When a slab model of the monoclinic HfO2 (110) surface (P21/c, free-standing, 16 cation layers) (adsorbate-free) is calculated with r2SCAN+rVV10 (remark: not checked against measurements), the layer-resolved ECoN averaged over both slab faces, cation layer 1 from the surface is 5.3, the layer-resolved ECoN averaged over both slab faces, cation layer 2 from the surface is 6.5, the layer-resolved ECoN averaged over both slab faces, cation layer 3 from the surface is 6.7, the layer-resolved ECoN averaged over both slab faces, cation layer 4 from the surface is 6.7, the layer-resolved ECoN averaged over both slab faces, cation layer 5 from the surface is 6.8 and the layer-resolved ECoN averaged over both slab faces, cation layer 6 from the surface is 6.8.